First-principles data

[HSE06 hybrid DFT] β-Si3N4 (space group P63/m), Au on Si's site, net spin 2 μB at charge +1 and 1 μB at charge 0 (remark: the spin is unsure; such barriers missed their lab check, and real ones can be far lower): classical hole capture barrier at charge 0 from the configuration coordinate diagram = 0.01 eV, Marcus barrier for valence-band hole capture by the 0 charge state = 0.02 eV
[transition-state theory on PBE0-D3(BJ)] gas-phase reaction BCl3 + H2O → BCl2(OH) + HCl (remark: not checked against measurements; the barrier from the reactants' complex may be much higher): base-10 logarithm of the per-molecule reaction rate in s⁻¹ at 200 °C and p(co-reactant) = 100 Pa = -0.5, base-10 logarithm of the per-molecule reaction rate in s⁻¹ at 300 °C and p(co-reactant) = 100 Pa = 0.1, base-10 logarithm of the per-molecule reaction rate in s⁻¹ at 400 °C and p(co-reactant) = 100 Pa = 0.6
[RPBE//r2SCAN+rVV10] pristine Cu(111), H2 adsorbed, surface cell area 0.88 nm² (remark: not checked against measurements): ΔE_ads for the molecularly adsorbed state (negative = stable) = 0.02 eV
[PBEsol + Landauer transport] substitutional Rh on the Al site at the 52.2° Σ75 (3 -4 0)/(2 -11 10) asymmetric grain boundary in CsCl-type RhAl, most stable configuration found, antisite areal density 6.01 nm⁻² (remark: the same calculation in r2SCAN missed its lab check on pure metals' clean boundaries; includes any change in the boundary's own structure; a lower structure may exist): impurity-induced excess boundary resistance (resistance × area) = -0.85 fΩ m²
[DD-r2SCAN] cubic magnesium oxide (MgO) (space group Fm-3m), S_O defect, overall spin moment 1 μB when the defect charge is +1, 0 μB when it is 0 (remark: such values missed their lab check): FWHM at 0 K of the luminescence from electron capture by a centre of charge +1 = 0.68 eV
[transition-state theory on rev-vdW-DF2//r2SCAN+rVV10] amorphous HfO2 film surface with an areal OH density of 6.7/nm², reaction O-H* + Hf(NEtMe)4 → O-Hf(NEtMe)3* + HNEtMe (Hf(NEtMe)4 = tetrakis(ethylmethylamido)hafnium) at a full inhibitor layer of (dimethylamino)trimethylsilane (bound by SiMe3(NMe2) + H* → SiC3H9* + C2H7N; 2.5 per nm²), 1.19 nm² slab cell, gas phase at 10 Pa (remark: not checked against measurements; a surface atom is drawn up, over an unknown barrier; from a constrained structure, not a true saddle; one patch of a glass that a learned potential made; other bonds change too; the top may be a constrained point on the way into the layer; with estimated vibrations): log10 of the net turnover frequency in s⁻¹ at 150 °C, neglecting competing reactions = -16.7, log10 of the net turnover frequency in s⁻¹ at 250 °C, neglecting competing reactions = -14.9, log10 of the net turnover frequency in s⁻¹ at 350 °C, neglecting competing reactions = -13.7
[HSE06 on r2SCAN+rVV10 geometries] 4H phase of GdScO3, vanishing stress tensor (remark: not checked against measurements; the 4H hexagonal cell's phonons weren't tested): total energy referenced to the perovskite polymorph = 471.3 meV per formula unit
[RPBE//rev-vdW-DF2] SiHBr2 on Si-terminated C54-TiSi2(111) (remark: the same calculation in rev-vdW-DF2 missed its lab check): formation energy (gas-phase references: HBr, SiH4, H2) = -1.47 eV